{"compound": "an O vacancy with added N near the interface of SiO2 on GaN(1-100)", "system": "0.7 Å into the amorphous SiO2 from interface 1", "method": "DFT (r2SCAN)", "remark": "one site in one model; the defect moves or rebonds away from this site; includes a wider rearrangement of the stack; not checked against measurements", "binding energy (positive if bound) relative to a free N atom (charge +2 before and after) [eV]": 3.34, "binding energy (positive if bound) relative to a free N atom (charge +1 before and after) [eV]": 3.46}
{"compound": "4H-SiC", "system": "Sc_Si, 4H polytype, charge 0, spin 1/2, on the quasi-cubic site of Si, about Cs symmetry, nucleus: C with 4 Si at 1.90 to 1.93 Å, 3.18 Å from the atom with the most spin", "method": "hybrid DFT (HSE06)", "isotropic ¹³C hyperfine coupling a [MHz]": 2.26, "axial ¹³C hyperfine coupling b (A∥ = a + 2b) [MHz]": 3.41, "net spin on the atom (in its Voronoi cell) [electrons]": 0.030, "net s spin on the atom (in its PAW sphere) [electrons]": 0.001, "net p spin on the atom (in its PAW sphere) [electrons]": 0.019}
{"compound": "monoclinic ZrO2", "system": "Ta_Zr–V_O center, charge 0, spin 1/2, on the O site with 4 Zr at a mean 2.21 Å, about C1 symmetry, nucleus: Zr with 6 O at 2.08 to 2.22 Å, 3.34 Å from the atom with the most spin", "method": "r2SCAN on HSE06 geometries", "remark": "not checked against measurements", "quadrupole coupling eQVzz/h of ⁹¹Zr [MHz]": -42.6}
{"compound": "amorphous ternary oxide containing indium and zinc in a mole ratio of 1 to 1", "system": "O atom (bonded to 2 In and 2 Zn; 2.50 Å from the defect) at an O vacancy holding two H (charge 0; as two H on metals; the missing O was bonded to 3 In and 1 Zn; nearest metals Zn at 1.9 Å, In at 2.1 Å, In at 2.2 Å, In at 2.8 Å and In at 3.0 Å)", "method": "DFT (r2SCAN)", "remark": "such values missed their lab check; a learned potential made the glass; the sign means little, as η is near 1", "quadrupole coupling C_Q of ¹⁷O [MHz]": 2.08, "field-gradient asymmetry η": 0.93}
{"compound": "zinc-blende GaAs", "system": "N_As–S_As center, charge +1, Cs symmetry, atom: the defect's N, with 4 Ga as neighbours", "method": "DFT (r2SCAN)", "remark": "the cell may be too small", "on-site force constant (stiffest axis, with all other atoms held) [eV/Å²]": 10.9, "on-site force constant (middle axis, with all other atoms held) [eV/Å²]": 9.82, "on-site force constant (softest axis, with all other atoms held) [eV/Å²]": 8.91}
{"compound": "B1-phase Al0.75Sc0.25N with Ca occupying 8.33% and Hf occupying 8.33% of cation sites", "system": "unstressed, disorder represented by a single Al28Sc12Hf4Ca4N48 quasirandom cell", "method": "r2SCAN+rVV10", "volume per cation site [Å³]": 19.86}
{"compound": "B adlayer on the Rh(100) surface", "system": "surface cell area 1.16 nm²", "method": "rev-vdW-DF2", "remark": "the surface itself rearranges; may be far too high, as forms that rebuild the surface were set aside; the thin slab's top layer has slid", "mean formation energy per adsorbate (16.3 per nm², against BH3(g) and H2(g)) [eV]": -1.93, "mean formation energy per adsorbate (19.8 per nm², against BH3(g) and H2(g)) [eV]": -1.87, "mean formation energy per adsorbate (20.7 per nm², against BH3(g) and H2(g)) [eV]": -1.83}
{"compound": "OH/H-terminated Ge(100)-(2×1) (one of each per dimer, all OH on the same side of the dimer row)", "system": "C atom (in C4H10AlO; bonded to 3 H and C; one of 2 alike) of the adsorbed product of the step O-H* + AlMe2(OiPr) → O-AlMe(OiPr)* + CH4, adsorbed at an areal density of 0.78/nm²", "method": "HSE06 ΔSCF on r2SCAN+rVV10 geometries", "remark": "its lab check passed, but had no case like this; the product may have lower forms", "core-level C 1s binding energy (from the vacuum level of the adsorbate-free surface, calibrated to one measured line) [eV]": 289.17}
{"compound": "hydroxylated monoclinic HfO2(-111) with 2.3 terminal and 2.3 bridging OH/nm²", "system": "reaction O-H* + W(NtBu)2(NMe2)2 → O-W(NtBu)2(NMe2)* + HNMe2 (first ligand exchange), 1.31 nm² surface cell", "method": "RPBE//r2SCAN+rVV10", "remark": "not checked against measurements", "adsorption energy before reaction (negative if bound) [eV]": 2.10, "reaction energy (from the separated reactants to the separated products) [eV]": 1.34, "reaction energy (from the separated reactants to the separated products, at the best site found) [eV]": 0.04, "reaction energy (from the separated reactants to the adsorbed products, before desorption) [eV]": 2.12, "desorption energy of the gaseous product [eV]": -0.78}
{"compound": "N on Si's site near the interface of pseudomorphic Si0.75Ge0.25 on Si(001)", "system": "7.9 Å into Si0.75Ge0.25 from interface no. 1, site having 1 Ge and 3 Si atoms as bonding partners", "method": "TASK", "remark": "one site in one model; shallow levels aren't counted", "stable charge with the Fermi level at the VBM of Si0.75Ge0.25 [e]": 0.00, "stable charge with the Fermi level at the CBM of Si0.75Ge0.25 [e]": -1}
{"compound": "hexagonal La2O3", "space_group": "P-3m1, No. 164", "system": "N_O–V_O center, charge 0, spin 1/2, on the O site with 6 La at a mean 2.73 Å and the O site with 4 La at a mean 2.39 Å, about Cs symmetry, nucleus: La with 1 N at 2.33 Å and 5 O at 2.33 to 2.84 Å, 4.09 Å from the atom with the most spin, mean of 2 alike", "method": "r2SCAN on HSE06 geometries", "net spin on the atom (in its Voronoi cell) [electrons]": 0.114}
{"compound": "bare Co(0001)", "system": "surface Co atom (bonded to 9 Co, and to C of the adsorbate; 0.1 Å above the adsorbate-free surface's top heavy atom; one of 3 alike) beside the adsorbed product of the step GaMe3 → GaMe2* + Me*, coverage 1.19 per nm²", "method": "RPBE ΔSCF on r2SCAN+rVV10 geometries", "remark": "its lab check passed, but had no case like this; its calibration, in a metal, may not carry over; the product may have lower forms; about the mean of a spin-split line", "core-level Co 2p3/2 binding energy (from the Fermi level, calibrated to one measured line) [eV]": 778.16}
{"compound": "GaN(0001) with Cl:Ga(top) = 3:4", "system": "reaction Ga* + Cl* + NH3(g) → Ga(NH2)* + HCl(g) at a top Ga atom (originally bonded to 3 N and 2 Cl), 1.05 nm² surface cell", "method": "r2SCAN+rVV10", "remark": "not checked against measurements; the polar slab has an unscreened field", "reaction energy of the ligand's uptake [eV]": 0.15}
{"compound": "gaseous GeCl2(OMe2)", "system": "name: dichloro(dimethyl ether)germanium", "method": "binary-encounter-Bethe (BEB) theory on G0W0 levels//ωB97X-D3(BJ)", "remark": "not checked against measurements", "electron-impact ionization rate coefficient (Maxwellian electrons, kT = 2 eV) [m³/s]": 5.1e-16, "electron-impact ionization rate coefficient (Maxwellian electrons, kT = 3 eV) [m³/s]": 4.2e-15, "electron-impact ionization rate coefficient (Maxwellian electrons, kT = 5 eV) [m³/s]": 2.7e-14, "electron-impact ionization rate coefficient (Maxwellian electrons, kT = 10 eV) [m³/s]": 1.3e-13}
{"compound": "gaseous Mo(C4H6)(CO)2", "system": "name: (butadiene)dicarbonylmolybdenum", "method": "G0W0@ωB97X-D3(BJ)//ωB97X-D3(BJ)", "remark": "not checked against measurements", "binding energy of occupied level 19 (counted from the highest, with levels of like energy grouped) [eV]": 33.0, "binding energy of occupied level 20 (counted from the highest, with levels of like energy grouped) [eV]": 33.8}
{"compound": "amorphous In-Ga-Zn oxide (In:Ga:Zn = 2:3:1)", "system": "O atom (bonded to 1 In and 2 Ga at 1.84 to 2.10 Å) (the lower in coupling of 2 such), defect-free, quenched sample 4", "method": "r2SCAN with semicore states", "remark": "such values missed their lab check; a learned potential made the glass; the sign means little, as η is near 1", "quadrupole coupling C_Q of ¹⁷O [MHz]": -5.05}
{"compound": "silicon-rich amorphous SiN:H network in which H makes up 13% of the atoms (Si52N56H16 cell)", "system": "one triplet O2 molecule, static geometry at the minimum-energy site of one simulation cell, centre 2.57 Å from the closest atom of the guest-free glass, closest contact O···H = 2.53 Å", "method": "r2SCAN+rVV10", "remark": "the glass is a bond-switching model; the search can miss sites where the gas takes an electron or reacts", "harmonic wavenumber of the guest with the glass held still (highest mode) [cm-1]": 1590, "harmonic wavenumber of the guest with the glass held still (2nd highest mode) [cm-1]": 140, "harmonic wavenumber of the guest with the glass held still (3rd highest mode) [cm-1]": 100, "harmonic wavenumber of the guest with the glass held still (4th highest mode) [cm-1]": 90, "harmonic wavenumber of the guest with the glass held still (5th highest mode) [cm-1]": 80, "harmonic wavenumber of the guest with the glass held still (6th highest mode) [cm-1]": 50}
{"compound": "clean cubic TaN(100) in a distorted geometry", "system": "In atom (in Cl2In; bonded to 2 Cl, and to Ta of the surface) of reacted InCl3 (split into Cl2In (on Ta) and Cl (on Ta)), adsorbed at an areal density of 0.65/nm²", "method": "PBEsol ΔSCF on r2SCAN+rVV10 geometries", "remark": "not checked against measurements; the thin slab distorts; the surface is metastable, as it has a lower form; the slab is probably too thin, so it may be 0.4 eV off; other products may be lower", "core-level In 3d5/2 binding-energy shift (relative to In bonded to 3 Cl in gaseous InCl3, after adding the adsorbate-free surface's work function) [eV]": -5.38}
{"compound": "amorphous In-Zn oxide (In:Zn = 2:1)", "system": "O atom (bonded to 3 In; 3.35 Å from the defect) at interstitial H (charge +1; as a hydroxyl; nearest metals Zn at 2.3 Å, In at 2.6 Å, In at 2.7 Å, In at 2.8 Å and In at 3.0 Å)", "method": "DFT (r2SCAN)", "remark": "not checked against measurements; a learned potential made the glass; without the cell's charged background, about 0.2 eV higher per unit of positive charge; with the core hole its sign may differ", "initial-state O 1s binding-energy shift (relative to its element's mean in the defect-free film) [eV]": -0.07, "initial-state O 1s binding-energy shift (relative to the same atom without the defect) [eV]": -0.02}
{"compound": "gas-phase protolysis Ti(N(CH3)2)2Cl2 + HCl → Ti(N(CH3)2)Cl3 + HN(CH3)2", "method": "PW6B95-D3(BJ)//ωB97X-D3(BJ)", "remark": "the same calculation in ωB97M-V missed its lab check on transition metals' reaction enthalpies", "reaction enthalpy at 298 K [kJ/mol]": -51.2}
{"compound": "bare In0.5Ga0.5As(110)", "system": "Si atom (in Cl3Si; bonded to 3 Cl, and to As of the surface) of reacted SiCl4 (split into Cl3Si (on As) and Cl (on Ga)), coverage 0.69 per nm²", "method": "r2SCAN ΔSCF on r2SCAN+rVV10 geometries", "remark": "not checked against measurements; the alloy is an ordered stand-in; other products may be lower", "core-level Si 2p3/2 binding-energy shift (relative to Si bonded to 4 Cl in gaseous SiCl4) [eV]": -2.52, "initial-state part of the Si 2p3/2 shift (relative to Si bonded to 4 Cl in gaseous SiCl4) [eV]": -0.30, "final-state (screening) part of the Si 2p3/2 shift (relative to Si bonded to 4 Cl in gaseous SiCl4) [eV]": -2.22}
{"compound": "amorphous ternary oxide containing indium and gallium in a mole ratio of 2 to 1", "system": "O atom (neighbours In at 2.05 Å (which has 5 O), In at 2.06 Å (5 O), In at 2.16 Å (6 O); 2.6 Å from the defect) at an O vacancy (charge +2; the missing O was bonded to 4 In; nearest metals In at 2.3 Å, In at 2.4 Å, In at 2.5 Å, In at 2.8 Å and In at 3.0 Å), broadening width 1 eV, energies corrected to reproduce the experimental peak in ZnO", "method": "r2SCAN with half a core hole", "remark": "such values missed their lab check; a learned potential made the glass", "onset of the O K-edge absorption (where the cross-section reaches 0.25 Mb) [eV]": 531.01, "centroid of the O K-edge absorption (over 528 to 548 eV) [eV]": 538.46, "peak energy of the O K-edge absorption (1st of 5 peaks) [eV]": 532.4, "peak energy of the O K-edge absorption (2nd of 5 peaks) [eV]": 533.7, "peak energy of the O K-edge absorption (3rd of 5 peaks) [eV]": 537.3, "peak energy of the O K-edge absorption (4th of 5 peaks) [eV]": 540.7}
{"compound": "antipolar orthorhombic (Pbca) Hf0.5Zr0.5O2 with Ga on 12.5% of the cation sites and compensating vacancies on 3.12% of the O sites", "system": "clamped to the polar phase's (001) plane at -2% biaxial strain, in its own lowest orientation, one quasi-random Hf14Zr14Ga4O62 cell", "method": "r2SCAN+rVV10", "effective coordination number of O": 3.3, "mean bond length of O [Å]": 2.113}
{"compound": "H transfer from adsorbed SiHN(CH3)2 to the Mo/Si-terminated tetragonal MoSi2(110) surface to give SiN(CH3)2* and H*", "method": "harmonic transition-state theory on optB88-vdW//rev-vdW-DF2", "remark": "the same calculation in rev-vdW-DF2 missed its lab check on barriers", "log10 of the forward rate constant in s⁻¹ (200 °C)": 13.0, "log10 of the forward rate constant in s⁻¹ (300 °C)": 13.1, "log10 of the forward rate constant in s⁻¹ (400 °C)": 13.1, "log10 of the backward rate constant in s⁻¹ (300 °C, per site at unit coverages)": 12.9}